1. tetragonal scheelite VBiO4: GW (G0W0@r2SCAN) theoretical minimum direct band gap 3.528 eV
2. chalcopyrite ZnSnP2 [I-42d], at 2 GPa: r²SCAN relative volume change -2.503 %
3. Zr2Ti [P6/mmm]: SevenNet-0 (machine-learned potential) E_form 0.1 eV/atom
4. Zr4Fe4AlGa [C2/m]: GGA-PBEsol E_form -0.4 eV/atom
5. GeSiC2 [R3m], at a pressure of 15 GPa: LDA volume per atom 11 Å^3/atom
6. Ni3Ti5 [P4/mmm]: GGA-PBEsol C33 175.2 GPa, C44 73.13 GPa, Poisson's ratio from the Hill-averaged bulk and shear moduli 0.359, longitudinal sound velocity vl (polycrystalline) 5.948 km/s, S-wave velocity of the polycrystalline material 2.791 km/s, elastic Debye temperature θD 388.9 K
7. MoWGe4 [P4/mmm]: HSE06 volume per atom 15 Å^3/atom
8. RbCu2VS4 [Ama2]: GGA-PBEsol (remark: without LO-TO splitting) highest Γ-point phonon frequency 484 1/cm
9. Ga2TeSH2 [P1]: PET-OMat-S+D3(BJ) (machine-learned potential) highest Γ-point phonon frequency of the simulation cell 4147 1/cm
10. In2SnGeAs2 [P1]: HSE06 theoretical Eg 0.0 eV
11. Pd3Na2O4 [Immm]: GGA-PBEsol volume per atom 12 Å^3/atom
12. In2Pd3Ni [P-3m1], in the NiCu3In2 lattice: HISS electronic density of states near the Fermi level (within about 0.2 eV) 0.279 states/eV per atom
13. ScCo2Pb [Fm-3m]: r2SCAN+SOC electronic density of states near the Fermi level (within about 0.2 eV) 0.565 states/eV per atom, maximum local spin moment 0.982 Bohr magnetons, largest single-atom μ_orb (magnitude) 0.044 Bohr magnetons
14. TlCs2PO4 [Imm2]: r²SCAN E_form -2.1 eV/atom
15. YScGe2O7 [C2]: GGA-PBEsol (remark: without LO-TO splitting) highest Γ-point phonon frequency 879 1/cm
16. Ge6SiC [P3m1]: MS0 electronic density of states near the Fermi level (within about 0.2 eV) 0.055 states/eV per atom